Simulation summary

[r²SCAN+rVV10] RbK₂InBi₂ (space group Ibam): density = 4.46 g/cm³, energy above competing phases = 27 meV/atom, cohesive energy = 2.20 eV/atom
[DFT (PBEsol)] NH₄Ga₃F₉ (space group P6₃mc): volume = 11 Å³/atom
[r²SCAN+U] Ni2VO4F (space group P21/c): magnetic moment = 0.0 μB/atom
[r2SCAN meta-GGA] Ba2LaZnTe2 (space group P-3m1), wavelength: 633, thickness: 10: least plasma energy over polarisations = 1.53 eV, ratio of the second-greatest to the greatest of the three principal plasma energies = 0.86, reflectance at 633 nm = 16 %, plasmonic quality −ε1/ε2 at 633 nm = 0.00, lightness L* = 42, redness a* = 11